Computed values

alpha-aluminum oxide, Pt_Al, charge -1, spin 1, about C3 symmetry, nucleus: Al with 6 O at 1.89 to 1.95 Å, 2.71 Å from the atom with the most spin
functional: DD-PBE0 on HSE06 geometries
remark: the isotropic part lacks core polarization
²⁷Al isotropic hyperfine coupling constant: -3.31 MHz
²⁷Al dipolar hyperfine coupling b (A∥ = a_iso + 2b): 0.67 MHz

aluminum nitride, Re_Al, charge +3, spin 1/2, about Cs symmetry, nucleus: Al with 4 N at 1.84 to 2.06 Å, 3.12 Å from the atom with the most spin, mean of 2 alike
functional: PBEsol on HSE06 geometries
remark: the isotropic part lacks core polarization
²⁷Al isotropic hyperfine coupling constant: 7.53 MHz
²⁷Al dipolar hyperfine coupling b (A∥ = a_iso + 2b): 0.87 MHz

hafnia [Pca2_1], Al_Hf–Si_Hf, charge 0, spin 1/2, about C1 symmetry, nucleus: Al with 5 O at 1.86 to 1.95 Å, part of the defect, 1.95 Å from the atom with the most spin
functional: HSE06 hybrid DFT
remark: a lower, rearranged state exists; the electron may be partly the host's own; the isotropic part lacks core polarization
²⁷Al isotropic hyperfine coupling constant: -26.4 MHz
²⁷Al dipolar hyperfine coupling b (A∥ = a_iso + 2b): 0.85 MHz

magnesia, Al_Mg–V_Mg, charge 0, spin 1/2, about Cs symmetry, nucleus: Al with 6 O at 1.91 to 2.06 Å, part of the defect, 3.58 Å from the atom with the most spin
functional: PBEsol on HSE06 geometries
remark: HSE06, which gave the structure, may spread the hole too far; its structure isn't quite that of the measured centre; the isotropic part lacks core polarization
²⁷Al isotropic hyperfine coupling constant: -1.61 MHz
²⁷Al dipolar hyperfine coupling b (A∥ = a_iso + 2b): 0.23 MHz

gallium(III) nitride, Al_Ga–B_Ga, charge +1, spin 1/2, about Cs symmetry, nucleus: Al with 4 N at 1.88 to 1.89 Å, part of the defect, 1.89 Å from the atom with the most spin
functional: r2SCAN on HSE06 geometries
remark: the isotropic part lacks core polarization
²⁷Al isotropic hyperfine coupling constant: -28.9 MHz
²⁷Al dipolar hyperfine coupling b (A∥ = a_iso + 2b): 0.81 MHz

sinoite (disilicon dinitride oxide), Al_Si–O_N, charge -1, spin 1/2, about C1 symmetry, nucleus: Al with 2 O at 1.71 to 1.74 Å and 2 N at 1.83 to 1.84 Å, part of the defect, 3.65 Å from the atom with the most spin
functional: r2SCAN on HSE06 geometries
remark: this charge is never the stable one; the isotropic part lacks core polarization
²⁷Al isotropic hyperfine coupling constant: -0.08 MHz
²⁷Al dipolar hyperfine coupling b (A∥ = a_iso + 2b): 0.24 MHz